Within DFT-PBEsol, Sr2MgP2 (Cmc21) is found to have a bulk modulus of 47 GPa.
Within PET-OMAD-S (machine-learned potential), Y₂La₄SbP₃ (Amm2) is found to have a bulk modulus of 66 GPa.